Simulation summary

1. Zr<sub>2</sub>TiN (Immm), (010) surface plane, 6.1-Å-thick slab: PBEsol work function Φ 3.3 eV
2. Ti<sub>2</sub>Sn<sub>2</sub>SSe<sub>7</sub> (Cm), free-standing 2D crystal, 1L: rVV10 (remark: doubtful) work function Φ 5.9 eV
3. Na2SO3 (P-3), neutral Na vacancy (site 3 of 3), 36-atom cell: optB86b-vdW net μ<sub>spin</sub> per cell 1 μ_B, max. atomic spin moment m<sub>s</sub> 0.195 μ_B
4. HfRuGa<sub>5</sub> (P4/mmm), hafnium-site tungsten, 1/4 substitution: HSE06 mean density of states in a window of roughly ±0.4 eV centred on E<sub>F</sub> 0.301 states/eV per atom
5. Ti4SiBi2 (I4/mcm), (101) surface, 6.6 Å film: r2SCAN work function Φ 3.8 eV
6. TiTaWRu (P4mm): r2SCAN unit-cell edge length a 3.148 Å, c-axis lattice parameter 6.348 Å
7. PdNiGe (P4/nmm): vdW-DF-cx mean density of states in a window of roughly ±0.4 eV centred on E<sub>F</sub> 0.234 states/eV per atom
8. CdO (Pm-3n), neutral oxygen vacancy defect, supercell of 24 atoms, under cadmium-rich conditions: PBEsol defect formation energy 0.6 eV
9. TaS<sub>2</sub>H (R3m): r2SCAN+D3(BJ) unit-cell edge length a 3.324 Å, c-axis lattice parameter 18.84 Å
10. NbCoAl (Pnma), (100) surface plane, 12.1-Å-thick slab: PBEsol surface energy σ 2.6 J/m²
11. EuRh2Ge2 (I4/mmm): r2SCAN total magnetic moment per atom 1.4 μB per atom
12. orthorhombic SiAs<sub>2</sub> (Pbam): rVV10 calculated bandgap energy 0.7 eV
13. FeCo<sub>4</sub> (I4/m), (110) surface plane, 13.2-Å-thick slab: HSE06 work function Φ 3.9 eV
14. MgMnAu<sub>2</sub> (Fm-3m), (110) surface plane, 6.8-Å-thick slab: r2SCAN (remark: doubtful) spin polarization near the Fermi level -37.13 %
15. AgCuIn2S4 (I-42m): r2SCAN formation energy from the elements -0.6 eV/atom
16. MnWN<sub>2</sub> (P6<sub>3</sub>/mmc), tungsten-site molybdenum, 1/8 substitution: r2SCAN-L (remark: doubtful: it includes the strain energy of another functional's geometry) substitution energy E<sub>sub</sub> -0.3 eV
17. RbNaCuP (P2<sub>1</sub>/m): MACE-MPA-0 (machine-learned potential) Debye temperature from elastic wave velocities 197.1 K
18. MgZn<sub>7</sub>S<sub>4</sub>Se<sub>4</sub> (P1), neutral zinc vacancy defect (site 4 of 7), cell size N<sub>atoms</sub> = 32: r2SCAN+D3(BJ) (remark: doubtful: the moment doesn't fit the electron count, so bands are partly filled on this k-mesh) net μ<sub>spin</sub> per cell 0.986 μ_B, max. atomic spin moment m<sub>s</sub> 0.319 μ_B
19. SnGe<sub>5</sub> (P2<sub>1</sub>), germanium-site antimony (site 5 of 5), 1/20 substitution: HSE06 calculated largest eigenvalue gap in the neighborhood of the Fermi level 0.486 eV, calculated energy gap between occupied and unoccupied states 0.000 eV
20. CdZn<sub>4</sub>S<sub>3</sub>Te<sub>2</sub> (Imm2), (100) surface plane, 8.1-Å-thick slab: optPBE-vdW ionization potential (IP) 5.5 eV
21. cubic ZrN: r2SCAN unit-cell edge length a 4.586 Å, calculated density 7.247 g/cm³, mean nearest-neighbor separation 2.293 Å, shortest interatomic distance 2.293 Å; vs lab value: a = 4.577 Å (fcc), density = 7.3 g/cm³ (rocksalt, X-ray density)
22. Sr2Mg4Sn3Bi (P-4m2), neutral Mg-on-Sn antisite (5-fold site), 30-atom cell, from the pure elements: r2SCAN defect formation energy 2.5 eV
23. HfPt2S6 (R-3), sheet, 1 layer: HISS+SOC ionization potential (IP) 7.1 eV
24. Hf<sub>2</sub>ZnC (P2<sub>1</sub>/m), neutral carbon vacancy defect, 32-atom cell, chemical potentials of the pure elements: r2SCAN defect formation energy 3.0 eV